Simulation summary

Ca1 In2 S4 (Cccm), vacant In site (Va<sub>In</sub>) / HSE06 / transition level above valence band (+3/+2) 0.42 eV / transition level below conduction band (+3/+2) 2.69 eV / transition level above valence band (+2/+1) 0.83 eV / transition level below conduction band (+2/+1) 2.28 eV / transition level above valence band (+1/-1) 1.57 eV / transition level below conduction band (+1/-1) 1.54 eV
SrMgP3O2N5 (P21/c), C on O's site, site 4e at 0.21 0.09 0.13, in the growth that favours it most / r2SCAN with HSE06 band edges / formation energy with Fermi level in mid gap 3.63 eV